DFT results

Y$_2$Sc$_2$AlN$_5$ in Cm, No. 8 (-3.6% [100] uniaxial strain, lateral dimensions fixed) was studied in GGA-PBEsol, where its mean nearest-neighbor separation equals 2.109 Å, its minimum first-shell distance around Al equals 1.998 Å and its longest Al–X distance (X = first-shell neighbor) equals 2.312 Å.

Within r2SCAN meta-GGA, Mg$_6$CdZnO$_8$ in P2/m, No. 10 ((010) biaxial strain, ε$_∥$ = +1.5%, ε$_⊥$ = 0) is found to have a mean nearest-neighbor separation of 2.125 Å, a minimum first-shell distance around Cd of 2.294 Å and a longest Cd–X distance (X = first-shell neighbor) of 2.298 Å.

Within GGA-PBE, IrNi$_3$Si$_8$ in R$\bar{3}$m, No. 166 ((0001) biaxial strain, ε$_∥$ = +2.4%, ε$_⊥$ = 0) is found to have a mean nearest-neighbor separation of 2.393 Å, a minimum first-shell distance around Ir of 2.468 Å and a longest Ir–X distance (X = first-shell neighbor) of 2.479 Å.

Within GGA-PBEsol, NaAgO2 in C2/m (+4.5% shear strain between [010] and [100]) is found to have a mean nearest-neighbor separation of 2.092 Å, a minimum first-shell distance around Na of 2.370 Å and a longest Na–X distance (X = first-shell neighbor) of 2.451 Å.